1. Zr₂Cu (I4/mmm, tetragonal), gold replacing copper (Au(Cu)), 1 of 9 replaced: GGA-PBEsol lattice parameter a 3.199 Å, lattice parameter c 11.12 Å, mean dopant–neighbour distance over the 12 closest atoms 2.980 Å, per-atom volume change ΔV/V0 1.250 %
2. RuNiAl2 (P4/mmm): GGA-PBEsol volume 12.6 Å³/atom
3. In₂Sc₃N₅ (C2/m, monoclinic), oxygen replacing nitrogen (O(N)) (site 1 of 3), 1 of 15 replaced: GGA-PBEsol theoretical maximum gap around the Fermi energy 1.482 eV, theoretical gap between the highest occupied and lowest unoccupied levels 0.000 eV
4. rock-salt KCl (Fm-3m), (110) surface, 8.8 Å film: rSCAN (remark: doubtful: it includes the strain energy of another functional's geometry) surface formation energy 0.29 J/m^2 [measured: KCl (Fm-3m): surface energy 0.11 J/m² (298 K)]